Simulation summary

formula; symmetry; case; expt.; functional; result
Li3Co3Ga4; P-3, no. 147; -; -; r2SCAN meta-GGA; "ρ_calc 5.19 g/cm3; E_compound − E_competing phases 98 meV per atom; cohesive energy per atom 3.19 eV per atom; DOS(EF) 0.29 per eV per atom"
Cu2AuSe2; P21/c, no. 14; -; -; r2SCAN+rVV10; "ρ_calc 8.55 g/cm3; cohesive energy per atom 3.52 eV per atom; DOS(EF) 0.60 per eV per atom"
K2Sn2Se3; Pmmn; -; -; rev-vdW-DF2; "ρ_calc 3.90 g/cm3; E_compound − E_competing phases 74 meV per atom"
FeOsO4; P21212, no. 18; -; -; r2SCAN meta-GGA; "ρ_calc 8.22 g/cm3; cohesive energy per atom 5.39 eV per atom"
Os3IrB4; P-6m2, no. 187; spin-unpolarized; -; r2SCAN meta-GGA; "ρ_calc 16.09 g/cm3; cohesive energy per atom 7.27 eV per atom; DOS(EF) 0.25 per eV per atom"
rock-salt CrN; Fm-3m; -; density 6.1 g/cm³ (B1, X-ray density), cohesive energy 5.15 eV per atom (rock-salt); r2SCAN meta-GGA; "ρ_calc 6.17 g/cm3; E_compound − E_competing phases -315 meV per atom; cohesive energy per atom 5.00 eV per atom"
CoNb2Mo2S8; Imm2, no. 44; -; -; r2SCAN+rVV10; "ρ_calc 4.87 g/cm3; cohesive energy per atom 5.24 eV per atom"
Cs2CaMgMn2Bi4; P42/mcm; -; -; r2SCAN meta-GGA; "ρ_calc 5.80 g/cm3; cohesive energy per atom 2.49 eV per atom; DOS(EF) 0.388 per eV per atom"
Y5Si2; C2/c, no. 15; -; -; r2SCAN meta-GGA; "ρ_calc 4.36 g/cm3; E_compound − E_competing phases 29 meV per atom; cohesive energy per atom 4.85 eV per atom; DOS(EF) 0.53 per eV per atom"
LiFe21O32; C2, no. 5; -; -; r2SCAN+U; "ρ_calc 4.80 g/cm3; E_compound − E_competing phases 22 meV per atom"
Ce2Cl4F; Ama2, no. 40; -; -; r2SCAN+U; "ρ_calc 3.79 g/cm3; E_compound − E_competing phases 36 meV per atom"
MgV2O4; I41/a; -; MgV2O4 (spinel, Fd-3m): density 4.246 g/cm³ (X-ray density); r2SCAN+U; "ρ_calc 4.22 g/cm3; E_compound − E_competing phases -32 meV per atom"
CrB2; R-3m; -; CrB2 (P6/mmm): density 5.22 g/cm³ (pycnometry); r2SCAN meta-GGA; "ρ_calc 5.25 g/cm3; E_compound − E_competing phases 13 meV per atom; cohesive energy per atom 5.63 eV per atom; DOS(EF) 0.31 per eV per atom"
AlGe5Bi2; Cm, no. 8; -; -; r2SCAN+rVV10; "ρ_calc 6.58 g/cm3; E_compound − E_competing phases 50 meV per atom; cohesive energy per atom 3.59 eV per atom; DOS(EF) 0.10 per eV per atom"
LaTiVO6; P-1, no. 2; spin-unpolarized; -; r2SCAN meta-GGA; "ρ_calc 4.80 g/cm3; cohesive energy per atom 6.63 eV per atom"
LaF3; Pmmn; -; "LaF3 (P-3c1): cohesive energy 6.13 eV per atom (heats of formation); LaF3 (hexagonal, P-3c1): density 5.94 g/cm³"; r2SCAN meta-GGA; "ρ_calc 6.42 g/cm3; E_compound − E_competing phases 95 meV per atom; cohesive energy per atom 6.06 eV per atom"
Cs3RbCr3GeBr6Cl6; R-3m, no. 166; -; -; r2SCAN+rVV10; "ρ_calc 4.15 g/cm3; E_compound − E_competing phases 90 meV per atom; cohesive energy per atom 3.33 eV per atom"
Ca2In2O5; Pnma, no. 62; -; -; r2SCAN meta-GGA; "ρ_calc 5.07 g/cm3; E_compound − E_competing phases 70 meV per atom; cohesive energy per atom 4.98 eV per atom"
SnP2S6; R3; -; -; r2SCAN meta-GGA; "ρ_calc 2.87 g/cm3; E_compound − E_competing phases -39 meV per atom; cohesive energy per atom 3.45 eV per atom"
CaMn2GeN4; P21/c, no. 14; -; -; r2SCAN meta-GGA; "ρ_calc 4.98 g/cm3; E_compound − E_competing phases 49 meV per atom; cohesive energy per atom 4.60 eV per atom; DOS(EF) 0.09 per eV per atom"
Ti3Mo; Immm, no. 71; -; -; r2SCAN meta-GGA; "ρ_calc 5.98 g/cm3; E_compound − E_competing phases 18 meV per atom; cohesive energy per atom 4.97 eV per atom; DOS(EF) 1.21 per eV per atom"
Ti5Fe4Ru; P4/m, no. 83; -; -; r2SCAN meta-GGA; "ρ_calc 7.17 g/cm3; E_compound − E_competing phases 11 meV per atom; cohesive energy per atom 5.18 eV per atom; DOS(EF) 0.21 per eV per atom"
Ga2B; C2/c; -; -; r2SCAN meta-GGA; "ρ_calc 5.25 g/cm3; E_compound − E_competing phases 113 meV per atom; cohesive energy per atom 3.84 eV per atom; DOS(EF) 0.23 per eV per atom"
ScRe3Fe8Be4; Pm-3m, no. 221; -; -; r2SCAN meta-GGA; "ρ_calc 9.41 g/cm3; E_compound − E_competing phases 299 meV per atom; cohesive energy per atom 4.85 eV per atom; DOS(EF) 0.43 per eV per atom"
Cr8GaGe3C4; P63/mmc; -; -; r2SCAN meta-GGA; "ρ_calc 6.67 g/cm3; E_compound − E_competing phases 2 meV per atom; cohesive energy per atom 4.61 eV per atom; DOS(EF) 0.61 per eV per atom"
La2HfO4; Pnma, no. 62; -; -; r2SCAN meta-GGA; "ρ_calc 6.63 g/cm3; E_compound − E_competing phases 113 meV per atom; cohesive energy per atom 7.03 eV per atom"
Cs2Ca9S9BrCl; P4/mmm, no. 123; -; -; r2SCAN meta-GGA; "ρ_calc 2.86 g/cm3; E_compound − E_competing phases 71 meV per atom; cohesive energy per atom 4.57 eV per atom"
Ba2CuO2(BO3); C2/m, no. 12; -; -; r2SCAN meta-GGA; "ρ_calc 4.97 g/cm3; E_compound − E_competing phases 22 meV per atom; cohesive energy per atom 5.54 eV per atom"
Ag2RuSiSe5; P-1, no. 2; spin-unpolarized; -; r2SCAN+rVV10; "ρ_calc 6.43 g/cm3; cohesive energy per atom 3.69 eV per atom"
ScGeBO5; P21/c, no. 14; -; -; r2SCAN meta-GGA; "ρ_calc 4.20 g/cm3; E_compound − E_competing phases 56 meV per atom; cohesive energy per atom 6.21 eV per atom"
FeOCl2; Immm; -; -; r2SCAN+U+rVV10; "ρ_calc 3.14 g/cm3; E_compound − E_competing phases 322 meV per atom; DOS(EF) 0.05 per eV per atom"
TiVN2; P2/c, no. 13; -; -; r2SCAN meta-GGA; "ρ_calc 5.66 g/cm3; E_compound − E_competing phases 31 meV per atom; cohesive energy per atom 6.35 eV per atom; DOS(EF) 0.17 per eV per atom"